Within r2SCAN, orthorhombic Tl2Ca3O6 (thallium calcium oxide) (Pbam, no. 55) is found to have a crystal density of 6.68 g/cm^3, an energy relative to competing phases of -2 meV/atom and a cohesive energy of 4.63 eV atom⁻¹.
Within r2SCAN, hexagonal RbScS2 (rubidium scandium sulfide) (P63/mmc, no. 194) is found to have a crystal density of 3.32 g/cm^3, an energy relative to competing phases of -44 meV/atom and a cohesive energy of 4.65 eV atom⁻¹.